compound	symmetry	method	DD-r²SCANH direct–fundamental gap difference E<sub>g</sub>,dir − E<sub>g</sub> [eV]
NaIO<sub>2</sub>F<sub>2</sub>	Cmcm	DD-r²SCANH with spin-orbit coupling	0.13
Ba3SrN2F2	Cm	DD-r²SCANH with spin-orbit coupling	0.01
NaGeSbO<sub>5</sub>	C2/c	DD-r²SCANH with spin-orbit coupling	0.00
Ge2ON2	Cmc21	DD-r²SCANH with spin-orbit coupling	0.17
PbCl2	Fm-3m	DD-r²SCANH with spin-orbit coupling	1.04
Ba<sub>2</sub>Mg(BO<sub>3</sub>)<sub>2</sub>	R-3m	DD-r²SCANH with spin-orbit coupling	0.00
BaTaNbO<sub>6</sub>	Pmc2<sub>1</sub>	DD-r²SCANH with spin-orbit coupling	0.58
magnesium metagermanate	Pna2<sub>1</sub>	DD-r²SCANH with spin-orbit coupling	0.00
NiGa<sub>2</sub>Se<sub>4</sub>	I4/m	DD-r²SCANH with spin-orbit coupling	0.22
Ag2ZrBr6	P-31m	DD-r²SCANH with spin-orbit coupling	0.22
Sr<sub>2</sub>WO<sub>5</sub>	Pna2<sub>1</sub>	DD-r²SCANH with spin-orbit coupling	0.02
CsNbMoO<sub>6</sub>	Ima2	DD-r²SCANH with spin-orbit coupling	0.15
CsSi4(SeH)3Se7	P1	DD-r²SCANH with spin-orbit coupling	0.03
Na<sub>5</sub>(CN<sub>2</sub>)<sub>2</sub>(N<sub>3</sub>)	I4/mmm	DD-r²SCANH	0.00
LaRhSe	F-43m	DD-r²SCANH with spin-orbit coupling	0.00
thallium molybdate	C2	DD-r²SCANH with spin-orbit coupling	0.20
Pb<sub>3</sub>IBrF<sub>4</sub>	I4mm	DD-r²SCANH with spin-orbit coupling	0.15
rubidium calcium bromide	Pnma	DD-r²SCANH with spin-orbit coupling	0.00
AgScMo2O8	P-3m1	DD-r²SCANH with spin-orbit coupling	0.00
CuAl<sub>2</sub>Te<sub>3</sub>I	Cm	DD-r²SCANH with spin-orbit coupling	0.03
Mg<sub>2</sub>Ga<sub>2</sub>O<sub>5</sub>	P2<sub>1</sub>	DD-r²SCANH with spin-orbit coupling	0.08
YTeI	Pmmn	DD-r²SCANH with spin-orbit coupling	0.06
double perovskite LiSr2ReO6	Fm-3m	DD-r²SCANH with spin-orbit coupling	0.09
RbAsH<sub>2</sub>	C2	DD-r²SCANH with spin-orbit coupling	0.00
vanadyl phosphate	P4/n	DD-r²SCANH	0.27
PbZnF<sub>6</sub>	R-3	DD-r²SCANH with spin-orbit coupling	0.00
Ti<sub>2</sub>NbO<sub>2</sub>N<sub>3</sub>	C2/m	DD-r²SCANH with spin-orbit coupling	0.00
tellurium dioxide	Pna2<sub>1</sub>	DD-r²SCANH with spin-orbit coupling	0.00
Na2SrPb2Te4	R-3m	DD-r²SCANH with spin-orbit coupling	0.00
TlScGa2O6	Cm	DD-r²SCANH with spin-orbit coupling	0.01
Rb<sub>2</sub>CaSnO<sub>4</sub>	P2<sub>1</sub>/m	DD-r²SCANH with spin-orbit coupling	0.02
Ba<sub>3</sub>B<sub>2</sub>Se<sub>6</sub>	R-3c	DD-r²SCANH with spin-orbit coupling	0.07